compound  symmetry  system  functional  result
Co₂AsO₆  Pnn2, orthorhombic  -  r2SCAN+U  highest magnetic moment on any atom 0.83 μB; magnetic polarization J 0.14 T; energetic preference for ferromagnetism over the lowest-lying alternative ordering 0.9 meV per magnetic atom
LiV2H6  I4/mmm  -  r2SCAN  highest magnetic moment on any atom 1.16 μB; magnetic polarization J 0.00 T; magnitude of the spin polarization at the Fermi level 0.0 %; energetic preference for ferromagnetism over the lowest-lying alternative ordering -114 meV per magnetic atom
KMg₄P₃  R3̄m, rhombohedral  -  LAK  ΔH_f -0.78 eV atom⁻¹
SnSe  P2₁3, cubic  -  PBE  net magnetization 0.00 Bohr magnetons per atom
RhO(OH)  P2₁2₁2₁, orthorhombic  -  r2SCAN+rVV10  ρ_calc 6.95 g/cm³; cohesion energy 4.53 eV atom⁻¹
elpasolite Cs₂NaScF₆  Fm3̄m, cubic  ISPIN = 1  r2SCAN  calculated energy band gap 7.68 eV
Tl₃(CO₃)Cl  P6₃/mmc, hexagonal  -  r2SCAN+rVV10  average volume per atom 21.0 Å³/atom
Lu₂MnCrO₇  P4₁, tetragonal  -  r2SCAN+U  average volume per atom 10.8 Å³/atom